Simulation summary

formula & case & theory & remark & result \\
\hline
splitting of chemisorbed C$_{2}$H$_{5}$ into adsorbed C$_{2}$H$_{4}$ and a hydrogen adatom on Si-terminated TaSi$_{2}$(10-12) & - & harmonic transition-state theory on optB88-vdW//rev-vdW-DF2 & the same calculation in rev-vdW-DF2 missed its lab check on barriers & log10 of the forward rate constant in s⁻¹ (200 °C) 1.2; log10 of the forward rate constant in s⁻¹ (300 °C) 3.2; log10 of the forward rate constant in s⁻¹ (400 °C) 4.6; log10 of the backward rate constant in s⁻¹ (300 °C, per site at unit coverages) 6.1 \\
splitting of chemisorbed CH$_{2}$CCH into adsorbed CHCCH and a hydrogen adatom on Si-terminated CoSi$_{2}$(111) & - & harmonic transition-state theory on rev-vdW-DF2 & this method missed its lab check on barriers & log10 of the forward rate constant in s⁻¹ (200 °C) 0.6; log10 of the forward rate constant in s⁻¹ (300 °C) 2.9; log10 of the forward rate constant in s⁻¹ (400 °C) 4.5; log10 of the backward rate constant in s⁻¹ (300 °C, per site at unit coverages) 4.9 \\
dissociation of adsorbed N$_{2}$H$_{4}$ into 2 adsorbed NH$_{2}$ on Ir(111) with 7.8 preadsorbed NH per nm² & 1.03 nm² cell & harmonic transition-state theory on optB88-vdW//rev-vdW-DF2 & the same calculation in rev-vdW-DF2 missed its lab check on clean surfaces' barriers; the layer rearranges into a higher form than its reference, and a lower one may exist; the barrier may be too high, as the path starts above the reactants' lowest state & log10 of the forward rate constant in s⁻¹ (200 °C) 6.8; log10 of the forward rate constant in s⁻¹ (300 °C) 7.7; log10 of the forward rate constant in s⁻¹ (400 °C) 8.4 \\
dissociation step Zn(C$_{2}$H$_{5}$)(a) → Zn(a) + C$_{2}$H$_{5}$(a) on tungsten (110) & - & harmonic transition-state theory on optB88-vdW//rev-vdW-DF2 & the same calculation in rev-vdW-DF2 missed its lab check on barriers & log10 of the forward rate constant in s⁻¹ (200 °C) 9.0; log10 of the forward rate constant in s⁻¹ (300 °C) 9.4; log10 of the forward rate constant in s⁻¹ (400 °C) 9.7; log10 of the backward rate constant in s⁻¹ (300 °C, per site at unit coverages) 5.9 \\
surface reaction cyclo[CCH(O)CH$_{2}$CH$_{2}$CCHCH$_{2}$CH](a) → CCHCH$_{2}$CHCCH$_{2}$CH$_{2}$CHO(a) on the Ru(0001) facet & - & harmonic transition-state theory on RPBE//rev-vdW-DF2 & - & log10 of the forward rate constant in s⁻¹ (200 °C) 8.9; log10 of the forward rate constant in s⁻¹ (300 °C) 9.7; log10 of the forward rate constant in s⁻¹ (400 °C) 10.3; log10 of the backward rate constant in s⁻¹ (300 °C) 3.6 \\
loss of one H atom from adsorbed COOH to the Mo(321) surface, leaving CO$_{2}$* and H* & - & harmonic transition-state theory on RPBE//rev-vdW-DF2 & - & log10 of the forward rate constant in s⁻¹ (200 °C) 5.7; log10 of the forward rate constant in s⁻¹ (300 °C) 6.9; log10 of the forward rate constant in s⁻¹ (400 °C) 7.7; log10 of the backward rate constant in s⁻¹ (300 °C, per site at unit coverages) -2.4 \\
the reaction BC* → B* + C* on Al-terminated RuAl(100) & - & harmonic transition-state theory on r2SCAN+rVV10//rev-vdW-DF2 & the same calculation in rev-vdW-DF2 missed its lab check on barriers & log10 of the forward rate constant in s⁻¹ (200 °C) -11.0; log10 of the forward rate constant in s⁻¹ (300 °C) -6.8; log10 of the forward rate constant in s⁻¹ (400 °C) -3.9; log10 of the backward rate constant in s⁻¹ (300 °C, per site at unit coverages) 8.6 \\
*CH$_{3}$CHCH → *CH$_{2}$CHCH + *H on t-MoSi$_{2}$(112) (tetragonal phase, Si-terminated) & - & harmonic transition-state theory on optB88-vdW//rev-vdW-DF2 & the same calculation in rev-vdW-DF2 missed its lab check on barriers & log10 of the forward rate constant in s⁻¹ (200 °C) 5.4; log10 of the forward rate constant in s⁻¹ (300 °C) 6.5; log10 of the forward rate constant in s⁻¹ (400 °C) 7.3; log10 of the backward rate constant in s⁻¹ (300 °C, per site at unit coverages) 5.1 \\
the reaction AlH2* → AlH* + H* on Al/Sc-terminated Al3Sc(111) & - & harmonic transition-state theory on r2SCAN+rVV10//rev-vdW-DF2 & the same calculation in rev-vdW-DF2 missed its lab check on barriers & log10 of the forward rate constant in s⁻¹ (200 °C) 9.8; log10 of the forward rate constant in s⁻¹ (300 °C) 10.4; log10 of the forward rate constant in s⁻¹ (400 °C) 10.8; log10 of the backward rate constant in s⁻¹ (300 °C, per site at unit coverages) 8.3 \\
reaction Cu(acac)* + H* → Cu* + Hacac* on Cu(111) & Hacac: acetylacetone (enol), acac: acetylacetonate & harmonic transition-state theory on rev-vdW-DF2 & this method missed its lab check on barriers; the saddle is only one stage's, and another may be higher; DFT didn't follow the whole path & log10 of the forward rate constant in s⁻¹ (200 °C, per site at unit coverages) 1.9; log10 of the forward rate constant in s⁻¹ (300 °C, per site at unit coverages) 4.0; log10 of the forward rate constant in s⁻¹ (400 °C, per site at unit coverages) 5.4; log10 of the backward rate constant in s⁻¹ (300 °C, per site at unit coverages) 7.9 \\
bond cleavage in C$_{2}$H$_{5}$* yielding CH$_{3}$CH* and H* on the Mo/N-terminated (001) facet of β-phase Mo$_{2}$N & - & harmonic transition-state theory on rev-vdW-DF2 & this method missed its lab check on barriers & log10 of the forward rate constant in s⁻¹ (200 °C) 7.9; log10 of the forward rate constant in s⁻¹ (300 °C) 8.8; log10 of the forward rate constant in s⁻¹ (400 °C) 9.4; log10 of the backward rate constant in s⁻¹ (300 °C, per site at unit coverages) 5.5 \\
reaction Al(CH3CH(CH2)CH3)2* + TiCpCl3* → Al(CH3CH(CH2)CH3)2Cl* + TiCpCl2* on Al-terminated Al3Ti(110) & - & harmonic transition-state theory on optB88-vdW//rev-vdW-DF2 & the same calculation in rev-vdW-DF2 missed its lab check on barriers; the program warned about an electronic state; a lower minimum lies just before the saddle & log10 of the forward rate constant in s⁻¹ (200 °C, per site at unit coverages) 12.1; log10 of the forward rate constant in s⁻¹ (300 °C, per site at unit coverages) 11.9; log10 of the forward rate constant in s⁻¹ (400 °C, per site at unit coverages) 11.8 \\
reaction between adsorbed Rh(acac)2 and one oxygen adatom on Rh(211) yielding surface-bound Rh(CH$_{3}$C(O)CHC(CH$_{2}$)O)(acac) and OH species & acac: acetylacetonate & harmonic transition-state theory on optB88-vdW//rev-vdW-DF2 & the same calculation in rev-vdW-DF2 missed its lab check on barriers; the barrier may be too low, as DFT didn't follow the whole path & log10 of the forward rate constant in s⁻¹ (200 °C, per site at unit coverages) 0.3; log10 of the forward rate constant in s⁻¹ (300 °C, per site at unit coverages) 2.4; log10 of the forward rate constant in s⁻¹ (400 °C, per site at unit coverages) 3.8; log10 of the backward rate constant in s⁻¹ (300 °C, per site at unit coverages) -1.4 \\
the reaction Ni(EtCp)2* → Ni(cyclo[C(CHCH3)CHCHCHCH])(EtCp)* + H* on Si-terminated NiSi2(111) & - & harmonic transition-state theory on RPBE//rev-vdW-DF2 & - & log10 of the forward rate constant in s⁻¹ (200 °C) 8.2; log10 of the forward rate constant in s⁻¹ (300 °C) 9.1; log10 of the forward rate constant in s⁻¹ (400 °C) 9.7; log10 of the backward rate constant in s⁻¹ (300 °C, per site at unit coverages) 11.3; log10 of the reaction probability per collision from the gas (300 °C) -10.7 \\
Si$_{2}$H$_{6}$* dissociation to 2 SiH$_{3}$* on the Si termination of NbSi$_{2}$(10-12) & - & harmonic transition-state theory on rev-vdW-DF2 & this method missed its lab check on barriers; it probably has a faster way to split; the saddle is mainly another motion than the bond's breaking & log10 of the forward rate constant in s⁻¹ (200 °C) 10.1; log10 of the forward rate constant in s⁻¹ (300 °C) 10.5; log10 of the forward rate constant in s⁻¹ (400 °C) 10.8; log10 of the backward rate constant in s⁻¹ (300 °C, per site at unit coverages) 3.3; log10 of the reaction probability per collision from the gas (300 °C) 0.0 \\
the reaction CH3CH(CH)CH3* → CH3CH(C)CH3* + H* on Al-terminated γ-TiAl(110) & - & harmonic transition-state theory on RPBE//rev-vdW-DF2 & - & log10 of the forward rate constant in s⁻¹ (200 °C) 9.4; log10 of the forward rate constant in s⁻¹ (300 °C) 10.1; log10 of the forward rate constant in s⁻¹ (400 °C) 10.6; log10 of the backward rate constant in s⁻¹ (300 °C, per site at unit coverages) 6.4 \\
Rh(CH$_{2}$CHCH$_{2}$)$_{2}$* → Rh(CH$_{2}$CHCH$_{2}$)* + CH$_{2}$CHCH$_{2}$* over the Si-terminated (011) facet of RhSi (MnP-type structure, b < a < c) & - & harmonic transition-state theory on optB88-vdW//rev-vdW-DF2 & the same calculation in rev-vdW-DF2 missed its lab check on barriers & log10 of the forward rate constant in s⁻¹ (200 °C) 9.3; log10 of the forward rate constant in s⁻¹ (300 °C) 10.1; log10 of the forward rate constant in s⁻¹ (400 °C) 10.6; log10 of the backward rate constant in s⁻¹ (300 °C, per site at unit coverages) 4.3 \\
the reaction SiHF* → SiF* + H* on Ni-terminated δ-Ni2Si(100) (axes b < a < c) & - & harmonic transition-state theory on optB88-vdW//rev-vdW-DF2 & the same calculation in rev-vdW-DF2 missed its lab check on barriers & log10 of the forward rate constant in s⁻¹ (200 °C) 11.0; log10 of the forward rate constant in s⁻¹ (300 °C) 11.4; log10 of the forward rate constant in s⁻¹ (400 °C) 11.7; log10 of the backward rate constant in s⁻¹ (300 °C, per site at unit coverages) 12.1 \\
Ti(NH$_{2}$)Br* → Ti(HBr)(NH)* on N/Ti-terminated TiN(100) & - & harmonic transition-state theory on optB88-vdW//rev-vdW-DF2 & the same calculation in rev-vdW-DF2 missed its lab check on barriers & log10 of the forward rate constant in s⁻¹ (200 °C) -18.0; log10 of the forward rate constant in s⁻¹ (300 °C) -12.2; log10 of the forward rate constant in s⁻¹ (400 °C) -8.2; log10 of the backward rate constant in s⁻¹ (300 °C) 11.2 \\
the reaction SiH2N(CH3)2* → SiHN(CH3)2* + H* on Si-terminated Mo3Si(110) & - & harmonic transition-state theory on RPBE//rev-vdW-DF2 & - & log10 of the forward rate constant in s⁻¹ (200 °C) 8.2; log10 of the forward rate constant in s⁻¹ (300 °C) 9.1; log10 of the forward rate constant in s⁻¹ (400 °C) 9.7 \\
surface dissociation step CH(ad) → C(ad) + H(ad) on IrAl(110), Al/Ir termination & - & harmonic transition-state theory on rev-vdW-DF2 & this method missed its lab check on barriers; the surface itself rearranges & log10 of the forward rate constant in s⁻¹ (200 °C) -0.3; log10 of the forward rate constant in s⁻¹ (300 °C) 2.0; log10 of the forward rate constant in s⁻¹ (400 °C) 3.6; log10 of the backward rate constant in s⁻¹ (300 °C, per site at unit coverages) 4.2 \\
SiF$_{3}$N(CH$_{3}$)$_{2}$(ads) → N(CH$_{3}$)$_{2}$(ads) + SiF$_{3}$(ads) on mixed-terminated (Co/Si) CoSi(100) & - & harmonic transition-state theory on r2SCAN+rVV10//rev-vdW-DF2 & the same calculation in rev-vdW-DF2 missed its lab check on barriers; the saddle is mainly another motion than the bond's breaking; the slab's lower magnetic state isn't used & log10 of the forward rate constant in s⁻¹ (200 °C) 6.5; log10 of the forward rate constant in s⁻¹ (300 °C) 7.5; log10 of the forward rate constant in s⁻¹ (400 °C) 8.2; log10 of the reaction probability per collision from the gas (300 °C) -1.8 \\
I2_ad → 2 I_ad step on the Si-terminated (112) slab of tetragonal WSi$_{2}$ & - & harmonic transition-state theory on rev-vdW-DF2 & this method missed its lab check on barriers; the saddle is mainly another motion than the bond's breaking & log10 of the forward rate constant in s⁻¹ (200 °C) 11.8; log10 of the forward rate constant in s⁻¹ (300 °C) 11.8; log10 of the forward rate constant in s⁻¹ (400 °C) 11.9; log10 of the backward rate constant in s⁻¹ (300 °C, per site at unit coverages) -5.8; log10 of the reaction probability per collision from the gas (300 °C) 0.0 \\